DFT results

As measured, BiIrS (P213) has a density of 12.41 g/cm³ (pyrite type, 298 K, ordered, X-ray density).
Task: estimate the r2SCAN+rVV10 result for BiIrS (P213).
Answer: density 12.30 g/cc, formation energy ΔEcp relative to the most competing phases -44 meV/atom and cohesive energy (E_coh) 4.77 eV/atom

Experiment gives SnPt (P63/mmc) a density of 13.18 g/cm³ (niggliite, nickeline group).
Q: What does DFT-r2SCAN give for NiAs-type SnPt?
A: The density is 12.82 g/cc, the formation energy ΔEcp relative to the most competing phases is -84 meV/atom, the cohesive energy (E_coh) is 5.04 eV/atom and the DOS(EF) is 0.34 per eV per atom.

Q: What does DFT-r2SCAN give for BaMg9In3 (C2/m)?
A: The density is 3.59 g/cc, the formation energy ΔEcp relative to the most competing phases is 31 meV/atom, the cohesive energy (E_coh) is 2.06 eV/atom and the DOS(EF) is 0.34 per eV per atom.

Task: estimate the r2SCAN+rVV10 result for the lead selenide Pb6Se5 (C2/m, monoclinic).
Answer: density 8.28 g/cc, formation energy ΔEcp relative to the most competing phases 110 meV/atom, cohesive energy (E_coh) 3.42 eV/atom and DOS(EF) 0.08 per eV per atom

In experiments on Ga2S3 (Cc), the density is 3.6 g/cm³ and the cohesive energy is 3.92 eV per atom (heats of formation).
Task: estimate the DFT-r2SCAN result for monoclinic Ga2S3 (Cc).
Answer: density 3.58 g/cc, formation energy ΔEcp relative to the most competing phases -31 meV/atom and cohesive energy (E_coh) 3.70 eV/atom

Task: estimate the DFT-r2SCAN result for SrPd6Ga4 (P-6m2).
Answer: density 9.09 g/cc, formation energy ΔEcp relative to the most competing phases -5 meV/atom, cohesive energy (E_coh) 4.18 eV/atom and DOS(EF) 0.38 per eV per atom

Q: What does DFT-r2SCAN give for Ca8TiNb6MoO32 (P1, triclinic) (treated as non-magnetic)?
A: The density is 3.80 g/cc and the cohesive energy (E_coh) is 6.08 eV/atom.

Q: What does DFT-r2SCAN give for NiIrGe2 (Pmc21)?
A: The density is 11.36 g/cc, the formation energy ΔEcp relative to the most competing phases is 27 meV/atom, the cohesive energy (E_coh) is 5.19 eV/atom and the DOS(EF) is 0.29 per eV per atom.

Task: estimate the DFT-r2SCAN result for MgHfN2 (I41/amd).
Answer: density 8.59 g/cc and cohesive energy (E_coh) 6.09 eV/atom

Q: What does r2SCAN+rVV10 give for La4SiO2 (Cmcm)?
A: The density is 6.52 g/cc, the formation energy ΔEcp relative to the most competing phases is 58 meV/atom, the cohesive energy (E_coh) is 5.91 eV/atom and the DOS(EF) is 0.43 per eV per atom.

Q: What does r2SCAN+rVV10 give for the nickel palladium telluride NiPd2Te2 (Ibam, orthorhombic)?
A: The density is 9.53 g/cc, the formation energy ΔEcp relative to the most competing phases is 3 meV/atom, the cohesive energy (E_coh) is 4.07 eV/atom and the DOS(EF) is 0.54 per eV per atom.

Q: What does DFT-r2SCAN give for La12Mn3Al4Se28 (P1)?
A: The density is 5.53 g/cc, the formation energy ΔEcp relative to the most competing phases is 10 meV/atom and the cohesive energy (E_coh) is 4.89 eV/atom.

When Ag6Mo10O33 (P-1) is measured, the density is 5.26 g/cm³ (single crystal, X-ray density).
Q: What does DFT-r2SCAN give for the silver molybdenum oxide Ag6Mo10O33 (P-1, triclinic)?
A: The density is 5.44 g/cc, the formation energy ΔEcp relative to the most competing phases is 15 meV/atom and the cohesive energy (E_coh) is 5.15 eV/atom.

Task: estimate the r2SCAN+rVV10 result for Hg5TeSe4 (R3m, rhombohedral).
Answer: density 7.98 g/cc, formation energy ΔEcp relative to the most competing phases 29 meV/atom, cohesive energy (E_coh) 1.91 eV/atom and DOS(EF) 0.03 per eV per atom

Q: What does HSEsol give for Ho8Cr7O32N (I222, orthorhombic)?
A: The density is 6.20 g/cc and the formation energy ΔEcp relative to the most competing phases is 36 meV/atom.

Task: estimate the DFT-r2SCAN result for ThFe4Al8 (I4/mmm).
Answer: density 5.69 g/cc, formation energy ΔEcp relative to the most competing phases -37 meV/atom, cohesive energy (E_coh) 4.46 eV/atom and DOS(EF) 0.49 per eV per atom

Q: What does r2SCAN+rVV10 give for NiBi8Ge7Se20 (P3m1, trigonal)?
A: The density is 6.85 g/cc, the formation energy ΔEcp relative to the most competing phases is 58 meV/atom and the cohesive energy (E_coh) is 3.30 eV/atom.

Q: What does DFT-r2SCAN give for InCu2BS4 (I-4, tetragonal)?
A: The density is 4.54 g/cc, the formation energy ΔEcp relative to the most competing phases is 27 meV/atom and the cohesive energy (E_coh) is 4.03 eV/atom.

Task: estimate the DFT-r2SCAN result for the palladium gold antimonide Pd12Au3Sb (Im-3m, cubic).
Answer: density 13.20 g/cc, formation energy ΔEcp relative to the most competing phases -6 meV/atom, cohesive energy (E_coh) 4.05 eV/atom and DOS(EF) 0.87 per eV per atom

As measured, MoCs2O4 (Pnma) has a density of 4.38 g/cm³ (orthorhombic, 298 K).
Q: What does r2SCAN+rVV10 give for alpha-MoCs2O4 (Pnma, orthorhombic)?
A: The density is 4.53 g/cc, the formation energy ΔEcp relative to the most competing phases is -152 meV/atom and the cohesive energy (E_coh) is 5.03 eV/atom.

Task: estimate the r2SCAN+rVV10 result for HfZn (Pm-3m).
Answer: density 11.62 g/cc, formation energy ΔEcp relative to the most competing phases 10 meV/atom, cohesive energy (E_coh) 4.43 eV/atom and DOS(EF) 0.22 per eV per atom

Task: estimate the r2SCAN+rVV10 result for Ba3Ge2S7 (P2_1/c, monoclinic).
Answer: density 4.01 g/cc, formation energy ΔEcp relative to the most competing phases 6 meV/atom and cohesive energy (E_coh) 4.60 eV/atom

Task: estimate the DFT-r2SCAN result for the La-Au-Al compound LaAuAl3 (I4mm, tetragonal).
Answer: density 6.64 g/cc, formation energy ΔEcp relative to the most competing phases -49 meV/atom, cohesive energy (E_coh) 4.35 eV/atom and DOS(EF) 0.24 per eV per atom

Q: What does r2SCAN+rVV10 give for the aluminum tin oxide Al2SnO5 (C2/c, monoclinic)?
A: The density is 4.76 g/cc, the formation energy ΔEcp relative to the most competing phases is 403 meV/atom and the cohesive energy (E_coh) is 5.59 eV/atom.